- a-InGaZnO$_4$ at a low density of 5.24 g/cm³, O atom (bonded to 3 In and 1 Zn; 3.48 Å from the defect) at interstitial H (charge -1; as a hydroxyl; nearest metals Zn at 2.4 Å, Ga at 2.6 Å, In at 2.6 Å, In at 2.7 Å and Ga at 2.9 Å): r2SCAN (remark: such values missed their lab check; a learned potential made the glass; metals trap two of the electrons, and in HSE06 such forms are almost never as stable as charge +1) quadrupole coupling C_Q of ¹⁷O 3.73 MHz, field-gradient asymmetry η 0.25